When thortveitite-type calcium pyroarsenate (1 1 0) (16.6 Å thick) is calculated with DFT (PBEsol) (remark: doubtful: the cells may differ in a second way, such as a distortion that only some of them made, so their differences needn't come from the stated change), the electron affinity (EA) is 3.0 eV.